Computed values

DFT (PBEsol) run on In3SnBi (C2/m) (remark: doubtful) finished: electronic DOS in a window of about ±0.2 eV centered on the Fermi energy = 0.465 states/eV per atom
PBEsol+SOC run on GdCd₃ (No. 194), (0001) surface, thickness t = 4.9 Å finished: electronic DOS in a window of about ±0.2 eV centered on the Fermi energy = 1.714 states/eV per atom, maximum local spin moment = 6.838 Bohr magnetons, maximum absolute m_orb over all atomic sites = 0.209 Bohr magnetons
hybrid DFT (HSE06) run on Pd₇In₃ (No. 12), (110) surface, thickness t = 7.8 Å finished: vacuum work function = 4.44 eV
DFT (LDA) run on Cr₂Rh₃Pt₄ (No. 12), (001) surface, thickness t = 22.9 Å (remark: not the ground state) finished: electronic DOS in a window of about ±0.2 eV centered on the Fermi energy = 1.446 states/eV per atom, degree of spin polarisation around E_F = 22.36 %, maximum local spin moment = 2.461 Bohr magnetons
sX-LDA run on Rb₂PdBr₄Cl₂ (No. 139) finished: calculated lowest direct band-gap energy E_dir = 1.303 eV
PBEsol+DMFT run on Pd₉Ni₂Te (No. 123), neutral Pd-on-Ni antisite defect (Pd_Ni), 24-atom simulation cell finished: maximum dynamically screened moment of a d shell in the paramagnetic state = 0.857 Bohr magnetons, largest instantaneous d-shell moment m_inst = 1.052 Bohr magnetons
PBEsol+U run on NpOSe (No. 129), (100) surface, thickness t = 9.5 Å (remark: doubtful: it includes the strain energy of another functional's geometry) finished: γ_surf = 0.34 J/m^2
HSE03 run on NiTa₂F₁₂ (No. 2), 2D sheet, 2 layers thick finished: CBM depth below vacuum = 4.12 eV
DFT (PBEsol) run on Li₂BrI (No. 8), (010) surface, thickness t = 10.8 Å finished: VBM depth below vacuum = 6.61 eV
WC run on TiPdAu₂ (No. 59), (100) surface, thickness t = 9.4 Å (remark: doubtful: it includes the strain energy of another functional's geometry) finished: γ_surf = 1.50 J/m^2
DFT (r2SCAN) run on Fe₂CoNi (No. 187), neutral Fe-on-Co antisite defect (Fe_Co), 36-atom simulation cell finished: electronic DOS in a window of about ±0.4 eV centered on the Fermi energy = 0.876 states/eV per atom, degree of spin polarisation around E_F = -69.27 %, M_tot per cell = 71.48 Bohr magnetons, maximum local spin moment = 2.942 Bohr magnetons
r²SCAN+rVV10 run on Bi₅SbSe₂Te₇ (No. 1), neutral Bi self-interstitial (Biᵢ), 30-atom cell, μ_i = μ_i(pure element) (remark: doubtful: it includes the strain energy of another functional's geometry) finished: E_f = 2.22 eV